Simulation summary

Al5Ag in C2/m, No. 12 was studied in EAM (force field), where its bulk modulus equals 91 GPa. CoRu7 in P4/mmm, No. 123 (+1.6% uniaxial deformation along [001], cell otherwise fixed) was studied in GFN1-xTB (tight binding), where its energy relative to the unstrained cell equals 4.144 meV/atom and its uniaxial stress, positive in tension equals 5.165 GPa. Within SevenNet-l3i5+D3(BJ) (machine-learned potential), Ga4Te2SeS in P3m1, No. 156 is found to have an elastic constant C44 of 5.96 GPa and a Poisson's ratio (Hill average) of 0.338. Within PET-OMat-S (machine-learned potential), SnSi5Ge6 in Pmm2, No. 25 is found to have a shear modulus (Hill average) of 46.98 GPa, a Young's modulus (Hill average) of 114.1 GPa, a Poisson's ratio (Hill average) of 0.214, a Vickers hardness (empirical estimate) of 7.094 GPa, a longitudinal speed of sound in a polycrystal of 5.566 km/s and a transverse speed of sound in a polycrystal of 3.358 km/s. VNbTaN3 in P3m1, No. 156 was studied in DFT (LDA), where its density of states within about 0.4 eV of the Fermi level equals 0.149 states/eV per atom. PbSi in Pm-3m was studied in DFT-PBEsol, where its density of states within about 0.2 eV of the Fermi level equals 0.613 states/eV per atom and its mean Fermi velocity equals 12.02 10⁵ m/s. Within PET-MAD-S 1.6 (machine-learned potential), AlY2As3 in P-6m2, No. 187 is found to have a volume of 23.1 Å³/atom. Within MACE-MPA-0 (machine-learned potential), Sn2NiCo2S2 in C2/m, No. 12 ((001) plane strained biaxially by -0.75%) is found to have a volume of 15.7 Å³/atom. CsSr2AsCl2 in P-6m2 was studied in DFT-HSE06, where its calculated smallest direct gap equals 1.116 eV. Within PET-OMat-S (machine-learned potential), Rh4TaScLi2 in R-3m, No. 166 is found to have a shear modulus (Hill average) of 52.02 GPa, a Young's modulus (Hill average) of 139.0 GPa, an elastic constant C11 of 216.4 GPa, an elastic constant C12 of 108.7 GPa, an elastic constant C13 of 99.29 GPa and an elastic constant C33 of 220.8 GPa. InCuAsCl in R3m, No. 160 was studied in DFT (LDA), where its density of states within about 0.2 eV of the Fermi level equals 0.399 states/eV per atom. CuPbO2 in P4mm, No. 99 was studied in DFT (LDA), where its lowest optical phonon at the zone centre (negative if imaginary) equals 133.9 cm⁻¹. Zn5CdS6 in Amm2, No. 38 was studied in PBE+D3(BJ), where its formation energy equals -0.52 eV/atom. Within DFT-PBE, AlIn2PSb2 in C2/m, No. 12 is found to have a lattice constant a of 6.150 Å, a lattice constant b of 5.879 Å, a lattice constant c of 17.78 Å, a density of 5.492 g/cm³, a mean distance to the nearest neighbour of 2.669 Å and a β of the conventional cell of 92.47 °. TiCu in P-6m2 was studied in DFT-PBE, where its lowest optical phonon at the zone centre (negative if imaginary) equals 115.2 cm⁻¹. TiHfPb2O6 in P4mm, No. 99 ((110) plane strained biaxially by +0.8%) was studied in DFT-PBEsol (remark: doubtful), where its electron effective mass equals 0.95 m_e.